First-principles data

Crystal; Space group; Functional; 3d orbital population per Sc atom (occupied states); Occupied Sc 3d band centre relative to EF [eV]; 5d orbital population per Ir atom (occupied states); Occupied Ir 5d band centre relative to EF [eV]; 4s orbital population per Ga atom (occupied states); Occupied Ga 4s band centre relative to EF [eV]
rhombohedral Sc4MgIr2Ga; No. 166; r2SCAN; 1.9; -2.21; 8.1; -2.86; 1.3; -6.74